Computed values

C14 HfMn2 (P63/mmc) by vdW-DF-cx → spin moment of Hf 0.07 μB, spin moment of Mn 0.88 μB